Calculated properties

monoclinic HfO2 (space group P21/c), In on Hf's site, charge 0, spin 1/2, about C1 symmetry, nucleus: Hf with 7 O at 2.05 to 2.25 Å, 2.11 Å from the atom with the most spin
functional: DD-PBE0 on HSE06 geometries
remark: a lower, rearranged state exists; the isotropic part lacks core polarization
Hf-177 isotropic HFCC: -15.4 MHz
axial hyperfine constant b of hafnium-177 with A∥ = a + 2b: -0.63 MHz